DFT results

monoclinic HfO2 (#14), defect pair of W at the Hf position and Zr at the Hf position (W_{Hf}–Zr_{Hf}), charge +1, spin 1/2, about C1 symmetry, nucleus: Zr with 7 O at 2.04 to 2.29 Å, part of the defect, 3.45 Å from the atom with the most spin
functional: r2SCAN on HSE06 geometries
Voronoi atomic spin population ρ: 0.002 electrons

4H-SiC (#186), Be at the C position (Be_{C}), 4H polytype, charge -1, spin 1/2, on the quasi-cubic site of C, about Cs symmetry, nucleus: Si with 3 C at 1.88 to 1.92 Å and 1 Be at 2.02 Å, 2.02 Å from the atom with the most spin, mean of 2 alike
functional: DD-PBE0 on HSE06 geometries
Voronoi atomic spin population ρ: 0.154 electrons

baddeleyite (ZrO2), defect pair of Ti at the Zr position and interstitial F (Ti_{Zr}–F_{i}), charge -2, spin 1/2, about C1 symmetry, nucleus: Zr with 7 O at 2.03 to 2.33 Å, 3.74 Å from the atom with the most spin
functional: r2SCAN on HSE06 geometries
Voronoi atomic spin population ρ: 0.008 electrons

Si, defect pair of a substitutional Bi atom and a substitutional Te atom (Bi_{Si}–Te_{Si}), charge 0, spin 1/2, about C3v symmetry, nucleus: Bi with 3 Si at 2.62 to 2.63 Å and 1 Te at 3.21 Å, part of the defect, 3.99 Å from the atom with the most spin
functional: DFT-HSE06
remark: probably depends on the cell's size
Voronoi atomic spin population ρ: 0.011 electrons
p-projected spin magnetization within the atom's PAW sphere: 0.002 electrons
d contribution to the site's PAW-sphere spin magnetisation: 0.001 electrons